Within transition-state theory on r2SCAN+rVV10, the reaction N-H* + Ru(EtCp)(dmpd) → N-Ru(EtCp)* + Hdmpd (Ru(EtCp)(dmpd) = (2,4-dimethylpentadienyl)(ethylcyclopentadienyl)ruthenium) at a full inhibitor layer of acetic acid (bound by AcOH + NH2* → C2H3O2* + NH3; 4.3 per nm²), less one molecule per cell, on a-Si3N4 with an areal density of 4.3 per nm² for NH2 and 4.3 per nm² for NH (cell footprint 1.16 nm², gas pressure set to 10 Pa) (remark: not checked against measurements; from a constrained structure, not a true saddle; its edge-sharing tetrahedra may be unusually reactive; one patch of a glass that a learned potential made; the slab has a lower form; with estimated vibrations) is found to have an activation energy for reaction out of the adsorbed state from the Arrhenius equation at 250 °C of 3.15 eV, a log10 of the prefactor of the reaction from the adsorbed state in s⁻¹ at 250 °C of 14.3, a log10 k_fwd (k_fwd in s⁻¹, adsorbed reactant) at 250 °C of -16.0, a log10 of the backward rate constant (s⁻¹) at 250 °C of 4.5 and a lg of the reactive collision probability at the surface at 250 °C of -26.3. F trapped at a vacancy of Ti in TiSi2 (Cmcm) (F next to 1 Si, host Si displaced off the lattice sites, including the vacancy's formation, F taken from HF with release of H2, removed Ti referred to the pure element) was studied in DFT (r2SCAN) (remark: not checked against measurements), where its solution energy without ZPE correction equals 4.35 eV and its solution energy E_sol including zero-point energy equals 4.30 eV. the gas-phase reaction TiCp(NMe2)3 + HF → TiF(NMe2)3 + CpH was studied in PBE0-D3(BJ) (remark: not checked against measurements), where its molar enthalpy of reaction, Δ_rH_m, at 298 K equals -57.5 kJ mol⁻¹ and its ΔS(298 K, 1 bar) for the reaction equals 50 J/(mol K). the reaction Ru(Cp)* + H* → Ru* + CpH* on Ru/Si-terminated CsCl-type RuSi(110) was studied in RPBE//rev-vdW-DF2 (remark: this method puts whole depositions too far uphill), where its energy change of the surface reaction, each species adsorbed on its own equals 1.62 eV. Within r2SCAN+rVV10, an O atom (bonded to P) of gaseous phosphoryl chloride (POCl3) (isolated gas-phase molecule) is found to have an internuclear distance of the oxygen-phosphorus bond of 1.45 Å. A substitutional W dopant (W_Ru) in ruthenium (Ru) (P63/mmc) was studied in RPBE + defect scattering theory, where its direction-averaged residual resistivity per atomic percent in the dilute limit equals 1.61 μΩ cm per at.%. Within a collision-limit estimate on CCSD(T)//PBE0-D3(BJ), the gas-phase reaction HfCl3(NEtMe) → HfCl2(NEtMe) + Cl (remark: not checked against measurements) is found to have a maximum possible log10 k∞ at 200 °C, k∞ in s⁻¹ of -39.7, a maximum possible log10 k∞ at 300 °C, k∞ in s⁻¹ of -29.8 and a maximum possible log10 k∞ at 400 °C, k∞ in s⁻¹ of -22.9. Within ωB97X-D3(BJ), gaseous MoO3⁺ (doublet, cation of: molybdenum trioxide) is found to have a zero-point energy of 0.233 eV. the gas-phase dissociative electron attachment e⁻ + GaH2(OH2) → GaH(OH2) + H⁻ was studied in B2GP-PLYP-D3(BJ)//ωB97X-D3(BJ) (remark: not checked against measurements), where its thermochemical threshold at 0 K equals 1.24 eV. the second intermediate in the aqueous cleavage of the B-O bond of B(OH)2-OSi(OH)3 (a cluster model of borosilicate glass) by H2PO4⁻ (3 further explicit waters, etchant at 1 mol/L, associative path; at this point: adduct) was studied in ωB97M-V/SMD//B3LYP-D4, where its bond order (Wiberg) of the B–O linkage to the departing fragment equals 0.50, its intrinsic atomic orbital (IAO) charge on the B center equals 0.89 e and its q_IAO(leaving O) equals -0.78 e. Within ωB97M-V/SMD//B3LYP-D4 with no outer waters and a literature proton hydration energy, the aqueous half-reaction [MoOCl2(OH)(H2O)2] + e⁻ ⇌ [MoCl2(OH)3(H2O)]⁻ (remark: this method missed its lab check; the method's mean absolute error on like measurements is 0.49 V) is found to have a standard-state reduction potential referenced to SHE of 0.03 V. Cl on C's site in C (Fd-3m) (with the pure elements as reservoirs) was studied in r2SCAN with HSE06 band edges (remark: not checked against measurements), where its formation energy (E_F = E_g/2) equals 15.05 eV and its equilibrium charge state for a mid-gap Fermi level equals 0.00 e.